{"formula": "rhombohedral LaAlO3(10-14) with a PtO2(010) overlayer", "xc": "r2SCAN+rVV10", "work of separation [J/m^2]": 2.82, "shortest distance across the interface [Å]": 1.90, "interfacial dipole energy [eV]": 2.39}
{"formula": "BeSe(110) with a Ta2N(10-10) overlayer", "xc": "r2SCAN+rVV10", "remark": "this method failed a lab check: work of separation", "work of separation [J/m^2]": 1.60}